DFT (r2SCAN) gives Sr2PdGe in Amm2 a single-crystal elastic constant C11 of 64.0 GPa, a single-crystal elastic constant C12 of 20.8 GPa, a single-crystal elastic constant C13 of 35.0 GPa, a single-crystal elastic constant C22 of 65.3 GPa, a single-crystal elastic constant C23 of 28.7 GPa and a single-crystal elastic constant C33 of 64.6 GPa.

DFT (r2SCAN) predicts that Ti2PdPt3 in Cmmm has a volume per atom of 15.1 Å3/atom.

DFT (r2SCAN) predicts that ScNi2Zn4 in I4/mmm, tetragonal (remark: metallic, and in good metals electrons carry most of the heat) has a Pugh's ductility index (B/G) of 2.33, a longitudinal wave speed cL of 5.24 km/s, a vt of 2.74 km/s, a mean sound speed of 3.06 km/s, a θ_Debye of 382 K and a glass limit of κ_lat of 1.0 W m-1 K-1.

DFT (r2SCAN) predicts that Sc2MgSn2 in P4/mbm, tetragonal has an absolute value of eQV_zz/h at the magnesium nucleus of 0.285 MHz, a highest-frequency Mg NQR line of 0.085 MHz, a zz component of the Sn electric-field-gradient tensor in its principal axis system of 14.1 ×10²¹ V/m² and an EFG asymmetry parameter η at the Sn site of 0.78.